DFT results

Q: What does r2SCAN+rVV10 give for NiPd$_2$Te$_6$ (space group P$\bar{3}$1m)?
A: The net moment is 0.00 μB/atom.